Calculated properties

Task: estimate the HSE06 result for near-interfacial V_O defect with one H atom added, a-ZrO₂ on a-Al₂O₃ (a-Al₂O₃ side of interface 1, d = 1.9 Å) (remark: one site in one model; a metastable level; the passivant doesn't stay bonded at the defect; this method missed its lab check).
Answer: transition level above valence band of amorphous ZrO2 (+2/+1) 1.81 eV